compound & space group & case & functional & result \\
\hline
rhombohedral KCuF$_{2}$ & R-3m, no. 166 & - & HSE06 & calculated direct band gap 4.901 eV \\
chalcopyrite magnesium germanium diarsenide & - & at a pressure of 4.5 GPa & HSE06 & calculated direct band gap 1.719 eV \\
Ba5SSe4 & Immm & +1.6% uniaxial strain along [010] & optPBE-vdW & calculated direct band gap 2.208 eV \\
monoclinic magnesium metastannate & P2$_{1}$/m, no. 11 & under uniaxial strain of -2.4% in the [010] direction, other dimensions fixed & HSE06 & calculated direct band gap 4.364 eV; total energy per atom referenced to zero strain 6.515 meV/atom; applied uniaxial stress (σ > 0 for tension) -6.815 GPa \\